Q: What does dielectric-dependent r²SCAN hybrid on r²SCAN geometries give for substitutional Zn on the Si site at the interstitial-type Frank partial dislocation in cubic silicon in Fd-3m (Burgers vector 1/3⟨111⟩, line along ⟨110⟩, fault plane (111), core structure: 5/7 ring, with every atom fourfold, one defect per 15.4 Å of line) (remark: the same calculation in r2SCAN missed its lab check)?
A: The defect–dislocation binding energy at midgap EF, q = 0 at the core and q = -1 in the bulk, positive for attraction is 1.97 eV.

Task: estimate the r2SCAN result for Te on Sb's site at the Ga core of the 90° Shockley partial in GaSb in F-43m (Burgers vector 1/6⟨112⟩, line along ⟨110⟩, glide plane (111), core structure: glide set, with the double-period reconstruction, one defect per 17.3 Å of line) (remark: this method missed its lab check in Si; includes the potential of a charged line, which depends on the cell).
Answer: segregation energy to the dislocation for charge state +1, sign chosen so that positive means attraction 0.46 eV

Task: estimate the r2SCAN result for C-site F in the core of the 90° C-core Shockley partial in cubic silicon carbide in F-43m (Burgers vector 1/6⟨112⟩, line along ⟨110⟩, glide plane (111), core structure: glide set, with the double-period reconstruction, one defect per 12.3 Å of line) (remark: this method missed its lab check in Si; an electronic state is unsure).
Answer: defect–dislocation interaction energy, attraction counted as positive, Fermi energy 0.52 eV above the valence band edge 3.13 eV and defect–dislocation interaction energy, attraction counted as positive, Fermi energy 1.72 eV above the valence band edge 3.62 eV

Q: What does HSE06 on r²SCAN geometries give for As-site Ge in the core of the 30° As-core Shockley partial in cubic gallium arsenide in F-43m (Burgers vector 1/6⟨112⟩, line along ⟨110⟩, glide plane (111), core structure: glide set, with its core atoms paired along the line, one defect per 16.0 Å of line) (remark: the same calculation in r2SCAN missed its lab check in Si; includes the potential of a charged line, which depends on the cell)?
A: The defect–dislocation interaction energy, attraction counted as positive, Fermi energy 0.12 eV above the valence band edge is 0.64 eV and the defect–dislocation interaction energy, attraction counted as positive, Fermi energy 0.93 eV above the valence band edge is 0.64 eV.